DFT results

According to DD-PBE0 on HSE06 geometries, the Ge_{Y}–Ge_{Y} complex in C-type Y₂O₃ (charge +1, spin 1/2, on the Y site with 6 O at a mean 2.28 Å and the Y site with 6 O at a mean 2.28 Å, about C1 symmetry, nucleus: Y with 6 O at 2.22 to 2.48 Å, 3.69 Å from the atom with the most spin) (remark: this charge is never the stable one; the isotropic part lacks core polarization) has an isotropic part of the ⁸⁹Y hyperfine tensor of -7.17 MHz and an A_dip(⁸⁹Y) (A∥ = A_iso + 2A_dip) of -0.72 MHz.